{"formula": "low-cristobalite SiO2(101) carrying 4.9 single (Q³) SiOH groups per 100 Å²", "case": "reaction Mg-O-H* + ZrCl4 → Mg-O-ZrCl3* + HCl (next cycle's ligand exchange; following O-H* + MgCp2 → O-Mg(C5H5)* + CpH and then O-Mg(C5H5)* + H2O → O-Mg(OH)* + CpH; the grafted Mg is bonded to two O and one OH of the surface), cell area 1.63 nm²", "xc": "RPBE//r²SCAN+rVV10", "remark": "not checked against measurements; includes a rearrangement of the surface; other bonds change too; the reference surface relaxed to a lower form; the starting fragment isn't quite the equation's; the surface rearranged as it relaxed", "reactant E_ad (negative for exothermic adsorption) [eV]": -0.58}